We ran r2SCAN+rVV10 on NiZrS2 (P3m1) and found that its calculated bandgap is 0.00 eV.

We ran r2SCAN, of the electrons alone, at long wavelengths on InSi2P (No. 25) and found that its optical anisotropy Δn is 0.136 and its refractive index (RI) is 3.329.

When KBa7Fe2Ti3Nb3O24 (No. 160) is calculated with PBEsol+U, for one domain at 0 K, the absolute c-axis piezoelectric strain coefficient d33 is 15.6 pC/N.

We ran DFT-r2SCAN on phenakite (Be2SiO4) (temperature: 300, grain: 1000) and found that its lattice contribution to the c-axis thermal conductivity at room temperature from Boltzmann transport theory at the r2SCAN level is 80.95 W/(m·K).

We ran DFT-r2SCAN on a Heusler TmPd2Sn(211) slab and found that its E_surf is 1.31 J/m2.

We ran r2SCAN+rVV10 on La5Sn3O (I4/mcm) and found that its atomic volume is 30.3 Å³ per atom.

We ran strained cells' stresses (r2SCAN+rVV10) on CsGe7P15 (No. 160) (temperature: 900, bands: hse06, carriers: electrons, doping: 19) and found that its longitudinal elastic stiffness given to AMSET is 94 GPa.

When Zn5Te4Se (No. 156) is calculated with r2SCAN with independent particles and HSE06's gap, the spread in the absorption edge across light polarizations is 0.80 eV, the IPA optical dielectric constant is 7.09, the photovoltaic efficiency limit for an absorber thickness of 500 nm is 17.1 % and the absorption coefficient at 589 nm is 1.14 per μm.

We ran DFT-PBEsol on Sc2Pd4SnGe (No. 123) and found that its ρ is 8.96 g/cc, its decomposition energy ΔEd (compound minus competing phases) is 34 meV atom⁻¹ and its electronic density of states at the Fermi level N(EF) is 0.44 per eV per atom.

When Cu4TiSe4 (No. 160) (temperature: 300, bands: hse06, carriers: electrons, doping: 19) is calculated with AMSET without the carriers' screening of phonons (r2SCAN's bands fitted to HSE06's, with spin-orbit coupling), the Seebeck coefficient calculated with AMSET at room temperature and an electron concentration of 10¹⁹ cm⁻³ is -170 μV/K, the n-type PF_max at room temperature calculated with AMSET is 9.2 μW/(cm K²), the AMSET power factor at room temperature and optimal electron doping along the most favourable axis is 11.8 μW/(cm K²), the ratio of the maximum n-type power factor along the best axis to the worst-axis power factor at the same carrier concentration (AMSET, 300 K) is 1.5 and the ZT at optimal n-type doping (T = 300 K, assumed κL) is 0.23.

We ran r2SCAN+rVV10 on Ta2Nb4GaAl3 (No. 71) and found that its atomic volume is 16.8 Å³ per atom.

We ran DFT-r2SCAN on kagome FeSn and found that its E_form is 0.07 eV/atom.

We ran DFT-r2SCAN on an Al2TeO6(11-20) slab (No. 162) and found that its E_surf is 1.65 J/m2.

When Pb4Sb3 (No. 166) is calculated with rev-vdW-DF2, the magnetic moment per atom is 0.00 μB/atom.

When CuPd3O4 (No. 53) (temperature: 300) is calculated with Boltzmann equation in the hybrid HSE06, the avg. phonon linewidth/frequency (300 K, BTE, HSE06) is 0.40 % and the coherence (tunnelling) conductivity normalised to total κL at room temperature (HSE06 + BTE) is 0.46 %.

When an Y2InB2(11-20) slab (No. 187) is calculated with DFT-r2SCAN, the E_surf is 1.15 J/m2.